- VSb2Se6 in P-31m: r2SCAN+rVV10 mass density 5.64 g/cm^3, cohesive energy 3.42 eV atom⁻¹, DOS(EF) 0.237 per eV per atom
- DyZr3N2 in Imm2: DFT (r2SCAN) mass density 7.40 g/cm^3, energy relative to the most stable decomposition products 74 meV atom⁻¹, DOS(EF) 0.47 per eV per atom
- Ga2SiO5 in Pnma: r2SCAN+rVV10 mass density 4.61 g/cm^3, energy relative to the most stable decomposition products 20 meV atom⁻¹, cohesive energy 5.61 eV atom⁻¹
- LaAl3Te6 in P2: r2SCAN+rVV10 mass density 4.90 g/cm^3, energy relative to the most stable decomposition products 17 meV atom⁻¹, cohesive energy 3.90 eV atom⁻¹
- MgNb2N4 in Fd-3m: DFT (r2SCAN) mass density 5.19 g/cm^3, energy relative to the most stable decomposition products 82 meV atom⁻¹, cohesive energy 5.92 eV atom⁻¹
- SrLaNbO5 in Pna21, spin-restricted: DFT (r2SCAN) mass density 5.81 g/cm^3, cohesive energy 6.63 eV atom⁻¹
- PtAgC in P-3m1: DFT (r2SCAN) mass density 13.66 g/cm^3, energy relative to the most stable decomposition products 346 meV atom⁻¹, cohesive energy 5.10 eV atom⁻¹, DOS(EF) 0.32 per eV per atom
- Cs3Au3Bi2 in P21/m: DFT (r2SCAN) mass density 6.97 g/cm^3, energy relative to the most stable decomposition products 21 meV atom⁻¹, cohesive energy 2.56 eV atom⁻¹
- brannerite-type UTi2O6: r2SCAN+U mass density 6.30 g/cm^3, energy relative to the most stable decomposition products -12 meV atom⁻¹ [lab value: density 6.36 g/cm³ (brannerite, single crystal, X-ray density)]
- LiGdHfO4 in Pnma: DFT (r2SCAN) mass density 7.45 g/cm^3, energy relative to the most stable decomposition products 3 meV atom⁻¹, cohesive energy 6.78 eV atom⁻¹
- Mg2InRuO6 in R3: DFT (r2SCAN) mass density 5.47 g/cm^3, energy relative to the most stable decomposition products 21 meV atom⁻¹, cohesive energy 4.94 eV atom⁻¹
- Sr2CdPb in Fm-3m: DFT (r2SCAN) mass density 6.12 g/cm^3, energy relative to the most stable decomposition products 2 meV atom⁻¹, cohesive energy 2.46 eV atom⁻¹, DOS(EF) 0.09 per eV per atom
- LaBiSnS5 in I4/mmm: r2SCAN+rVV10 mass density 5.52 g/cm^3, energy relative to the most stable decomposition products 325 meV atom⁻¹, cohesive energy 4.03 eV atom⁻¹
- Sr5As2S2 in Cmcm: DFT (r2SCAN) mass density 4.09 g/cm^3, energy relative to the most stable decomposition products 98 meV atom⁻¹, cohesive energy 4.04 eV atom⁻¹
- CuScSiS4 in I-4: DFT (r2SCAN) mass density 2.85 g/cm^3, energy relative to the most stable decomposition products 101 meV atom⁻¹, cohesive energy 4.57 eV atom⁻¹
- CaY2Fe3C6 in Amm2: DFT (r2SCAN) mass density 5.07 g/cm^3, cohesive energy 6.04 eV atom⁻¹, DOS(EF) 0.286 per eV per atom